Task: estimate the PBEsol result for bcc Mo.
Answer: elastic constant C44 106.1 GPa, Voigt-Reuss-Hill Poisson ratio ν_VRH 0.306, longitudinal sound speed in the polycrystalline material 6.566 km s⁻¹, S-wave velocity of the polycrystalline material 3.469 km s⁻¹ and Debye temperature ΘD from the average sound velocity 465.2 K
As measured, it has a C44 of 110 GPa (bcc), a Poisson's ratio of 0.31 (bcc, 298 K), a longitudinal speed of sound of 6250 m/s (bcc), a transverse speed of sound of 3350 m/s (bcc) and a Debye temperature of 450 K (calorimetric, low-temperature limit).